Task: estimate the DFT (r2SCAN) result for Pd5Ge (C2/m).
Answer: theoretical density 11.21 g/cm3, nearest-neighbor distance averaged over all atoms 2.531 Å, length of lattice vector a 9.034 Å, length of lattice vector b 4.260 Å, c-axis lattice parameter 5.403 Å and cell angle beta (conventional cell) 120.5 °

Q: What does WC give for ScZrP2 (R-3m)?
A: The density of states within about 0.2 eV of the Fermi energy is 0.391 states/eV per atom and the Fermi-surface average of vF is 6.167 10⁵ m/s.

Q: What does DFT-PBEsol give for γ′-Ni3Al (Pm-3m) (+1% uniaxial deformation along [001])?
A: The net spin moment is 0.18 μ_B/atom.
Experimentally, unstrained Ni3Al (Pm-3m) has a saturation moment per atom of 0.0563 μB (magnetization measurement).

Task: estimate the vdW-DF2 result for CaS3 (Aea2) (-0.75% isotropic strain within the (001) plane).
Answer: energy difference ΔE with respect to the unstrained lattice 0.510 meV per atom and average in-plane normal stress (+ tensile, − compressive) -0.461 GPa

Q: What does hybrid DFT (HSE06) give for La2PdZnO6 (R-3)?
A: The ΔEf is -2.28 eV atom⁻¹.

Q: What does DFT-PBEsol give for Sn3Pb2Si3 (P3m1) (remark: without LO-TO splitting)?
A: The maximum zone-center phonon frequency (no LO-TO splitting) is 321 cm^-1.

Q: What does r2SCAN+rVV10 give for SnGe4C (I-4m2) (at a pressure of 2 GPa)?
A: The density of states within about 0.2 eV of the Fermi energy is 0.170 states/eV per atom.

Task: estimate the DFT (LDA) result for W2IrPt (P4/mmm).
Answer: ΔEf -0.27 eV atom⁻¹

Q: What does DFT-PBEsol give for Sr5CaGa4As8 (C2)?
A: The effective mass of electrons is 0.30 m_e.

Q: What does SG4 give for MgCd3S2Se2 (R3m)?
A: The lowest optical phonon frequency at Γ (imaginary shown as negative) is 28.75 cm^-1.

Task: estimate the DFT-PBEsol result for Rb2BaThS4 (P2/m).
Answer: lowest optical phonon frequency at Γ (imaginary shown as negative) 43.59 cm^-1, direction-averaged optical dielectric constant 4.545 and directionally averaged long-wavelength refractive index 2.132

Task: estimate the DFT-PBEsol result for In5AlP4As2 (P3m1) (remark: without LO-TO splitting).
Answer: maximum zone-center phonon frequency (no LO-TO splitting) 426 cm^-1